r2SCAN predicts that a neutral Pt-on-Te antisite in PtTe2 (space group P-3m1) (27-atom cell, Pt-rich) (remark: doubtful) has a ΔEf of 0.16 eV.
PET-OMat-S (machine-learned potential) predicts that SeS3 (space group Im-3m) has a mean atomic volume of 18.7 Å3/atom.
MACE-MPA-0 (machine-learned potential) gives AuSbTe2 (11-20) (space group R3m) (8.3 Å film) a specific surface energy of 0.24 J/m².
r²SCAN+D3(BJ) predicts that the Bi_Si defect in willemite-II Si3N4 (1 in 12) has a net magnetic moment of the simulation cell (spin only) of 1 μ_B and a highest spin magnetic moment among all atomic sites of 0.153 μ_B.
PBEsol predicts that NiPdFeMn (110) (space group Pmm2) (8.5 Å film) has a DOS within ~0.2 eV of EF of 0.824 states/eV per atom, a spin polarization near the Fermi level of -53.63 % and a highest spin magnetic moment among all atomic sites of 3.681 μ_B.
HSEsol predicts that ordered In0.25Ga0.75Se0.5S0.5 (space group P3m1) has a calculated largest energy gap near the Fermi level of 1.735 eV and a calculated E_LUMO − E_HOMO of 1.735 eV.
PBE+D3(BJ) predicts that a neutral I vacancy (site 3 of 4) in PbI2 (space group P63mc) (36-atom cell) (remark: doubtful: the moment doesn't fit the electron count, so bands are partly filled on this k-mesh) has a net magnetic moment of the simulation cell (spin only) of 0.571 μ_B and a highest spin magnetic moment among all atomic sites of 0.059 μ_B.
HSE06@PBE predicts that gamma-Ge3N4 has a calculated Eg of 3.09 eV.